Simulation summary

P solute at the Ir Σ5(210)[001] STGB (fcc), areal solute density 1.21 atoms/nm²
functional: RPBE
remark: the same calculation in r2SCAN missed its lab check
segregation energy from its most stable site in bulk Ir (negative if bound) (most stable site): -1.97 eV